Calculated properties

PBE predicts that Mg4GeSiO8 in C2/m, monoclinic (same cell size and shape as Mg4SnSiO8) has a mean nearest-neighbour distance of 1.913 Å and an avg. NN distance at the Ge site (6 neighbors) of 1.982 Å. PET-OMat-S (machine-learned potential) gives ZnGeH6 in Imma, orthorhombic a formation energy per atom of 0.29 eV/atom. HSE06 gives Nb3VO8 in Cmmm, orthorhombic (uniaxial strain ε = -2% along [010]) (remark: not the ground state; doubtful: the result may have an error that comes from the set-up or the analysis) a largest on-site spin moment of 1.813 μB. PET-MAD-S 1.6 (machine-learned potential) predicts that AuAlSb4O12 in P2/m, monoclinic (biaxially strained by -1.6% in the (010) plane) has a strain energy of 3.674 meV/atom and a mean in-plane normal stress in the tension-positive convention of -3.059 GPa. optB88-vdW gives ZrWSe4 in P2/m, monoclinic a cell volume per atom of 23.4 A^3/atom. PBEsol gives HfZrMo2N4 in Pmm2 (on the lattice of HfZrTi2N4) a mean nearest-neighbour distance of 2.151 Å and an avg. NN distance at the Mo site (6 neighbors) of 2.157 Å. PBE gives Cd3S2Se in P3m1, trigonal (biaxially strained by +0.75% in the (0001) plane) a conduction-band effective mass of 0.09 m_0. r2SCAN gives LiAgO in F-43m, cubic a cell volume per atom of 12.7 A^3/atom. PBE gives HgIn in R-3m an electronic density of states near the Fermi level (within about 0.2 eV) of 0.441 states/eV per atom, an average Fermi velocity of 11.89 10⁵ m/s, a ħω_p (directional average) of 8.347 eV, an intraband plasma energy for polarisation parallel to the basal plane of 8.064 eV, an unscreened plasma frequency along c of 8.887 eV and a (ρλ)_avg over directions of 9.410 10⁻¹⁶ Ω m². LDA gives BaSrHgP2 in P3m1, trigonal (remark: doubtful: it includes the strain energy of another functional's geometry) a formation energy per atom of -0.90 eV/atom. r2SCAN gives In2Ga3AlP6 in Cm, monoclinic (remark: doubtful: it includes the strain energy of another functional's geometry) a formation energy per atom of -0.48 eV/atom. PET-OMat-S (machine-learned potential) predicts that HfZrRuN3 in P21/m, monoclinic has a lowest optical-branch frequency at the BZ center (negative for an imaginary mode) of -44.77 cm-1. r²SCAN+rVV10 gives WMoS4 in Pmma (at 1 GPa) a cell volume per atom of 17.7 A^3/atom. WC gives wurtzite aluminum phosphide in P63mc, hexagonal a theoretical electronic band gap of 1.85 eV. Experiment gives AlP (zincblende, F-43m) a band gap of 2.42 eV (300 K, indirect). PET-OMat-S (machine-learned potential) gives ordered In0.25Ga0.75Sb in I-42m, tetragonal (ordered, space group I-42m) a Voigt–Reuss–Hill shear modulus of 24.15 GPa, a Young's modulus (Voigt–Reuss–Hill average) of 60.70 GPa, a highest Γ-point phonon frequency of the simulation cell of 206.2 cm-1, a relative energy E_rel (reference: P-4m2 ordering) of -1.219 meV/atom, a ν_H of 0.257 and a Vickers hardness (empirical model) of 3.646 GPa. AM05 predicts that Nb5CN4 in R-3m, rhombohedral (under an applied pressure of 6 GPa) has a theoretical electronic band gap of 0.00 eV. PBE gives gamma-TiCu in P4/nmm, tetragonal a ρλ perpendicular to the c-axis of 9.899 10⁻¹⁶ Ω m² and a ρ_0 × λ (∥ c) of 14.15 10⁻¹⁶ Ω m². PBEsol gives ZrMoGeSi3 in Amm2, orthorhombic an electronic density of states near the Fermi level (within about 0.2 eV) of 0.399 states/eV per atom. LDA predicts that ZrNiAl in P-62m, hexagonal has an electronic density of states near the Fermi level (within about 0.2 eV) of 0.516 states/eV per atom. LDA predicts that ScGe2GaTe5 in P3m1, trigonal (remark: doubtful: it includes the strain energy of another functional's geometry) has a formation energy per atom of -0.39 eV/atom. SevenNet-0+D3(BJ) (machine-learned potential) gives ordered In0.8Al0.2P in R3m, rhombohedral (remark: without LO-TO splitting) a maximum zone-center phonon frequency (no LO-TO splitting) of 409 cm-1. HSE06@PBE predicts that Al3PAs2 in Cc, monoclinic has a theoretical electronic band gap of 2.14 eV. SevenNet-l3i5 (machine-learned potential) gives Y2S2Te in I41md, tetragonal a lowest optical-branch frequency at the BZ center (negative for an imaginary mode) of -49.05 cm-1. rSCAN predicts that ScHf2TaO8 in I-4, tetragonal (biaxially strained by +2% in the (001) plane) has a conduction-band effective mass of 1.76 m_0. CHGNet 0.3.0 (machine-learned potential) gives ordered In0.75Ga0.25Se in I-42m, tetragonal (under biaxial strain of +1% in the (001) plane, other dimensions fixed) a lowest optical-branch frequency at the BZ center (negative for an imaginary mode) of -64.68 cm-1. LDA gives YInAlN3 in I4mm, tetragonal a theoretical direct band gap of 0.894 eV. r2SCAN predicts that Pd4Au3Ag2Sn3 in P-3m1, trigonal has an electronic density of states near the Fermi level (within about 0.4 eV) of 0.376 states/eV per atom. r2SCAN gives Ga2InP3 in P3m1, trigonal (under biaxial strain of -2.25% in the (0001) plane, other dimensions fixed) a conduction-band effective mass of 0.35 m_0. PBE gives HfSiC2 in P63mc a formation energy per atom of -0.07 eV/atom. r2SCAN predicts that a free-standing 2D crystal of cobalt(II) chloride has an ionisation energy of 6.94 eV. LDA predicts that tungsten carbide in Fm-3m, cubic has a Fermi-level density of states of 0.546 states/eV per atom and a ΔE relative to the WC-type structure of 458.2 meV/atom. PET-OMat-S (machine-learned potential) predicts that Sc2InGa3N6 in Pm (-0.75% biaxial strain in the (010) plane) has a strain energy of 1.573 meV/atom and a mean in-plane normal stress in the tension-positive convention of -3.084 GPa.